Simulation summary

crystal & space group & case & theory & remark & result \\
\hline
trigonal V$_2$FeBaAgNaO$_8$ & P3m1 & (0001)-plane biaxial strain: +2% & HSE06 & doubtful: a missing or small moment may come from starting with too little spin, or none & shortest distance from Fe to its first shell of neighbours 2.015 Å; longest distance from Fe to its first shell of neighbours 2.020 Å \\
monoclinic Ni$_3$PdTi$_2$HfP$_4$ & Pm & - & LAK & - & density of states within about 0.4 eV of the Fermi level 0.320 states/eV per atom \\
rhombohedral Sn$_2$InCuO$_6$ & R3 & under uniaxial strain of -2% in the [11$\bar{2}$0] direction & vdW-DF-cx & doubtful: the average over energy may be far from the value at the Fermi level itself, and can even change the other way & density of states within about 0.2 eV of the Fermi level 0.692 states/eV per atom \\
GeSe2 & I-42d & +2.4% biaxial strain in the (001) plane & LAK & - & mean electron effective mass 0.77 electron masses \\
orthorhombic Al$_3$CoNi$_2$ & Cmmm & - & WC & - & density of states within about 0.2 eV of the Fermi level 0.576 states/eV per atom \\
trigonal CrRbS$_2$O$_8$ & P$\bar{3}$ & - & MACE-MPA-0 (machine-learned potential) & - & bulk modulus 31 GPa \\
KAuCl4 & P21/c & - & PBEsol & - & mean electron effective mass 0.85 electron masses \\
trigonal Zn$_2$Mg$_2$Se$_3$Te & P3m1 & - & WC & doubtful: it includes the strain energy of another functional's geometry & formation energy -0.80 eV per atom \\
trigonal Cd$_7$MgS$_5$Se$_3$ & P3m1 & - & SevenNet-0 (machine-learned potential) & without LO-TO splitting & highest zone-center phonon frequency 322 cm⁻¹ \\
monoclinic ZnPbMg$_2$Te$_4$ & Pm & fixed Mg$_2$HgZnTe$_4$ cell & PBEsol & doubtful: the gap is so narrow that the bands may be inverted & hole mass (harmonic mean over directions) 0.330 m_e \\
cubic FeRe$_7$ & Fm$\bar{3}$m & - & WC & doubtful: it includes the strain energy of another functional's geometry & formation energy 0.08 eV per atom \\
tetragonal MgBa$_2$S$_2$Br$_2$ & I4/mmm & (001)-plane biaxial strain: +1.2% & r²SCANh & - & calculated smallest direct gap 4.000 eV \\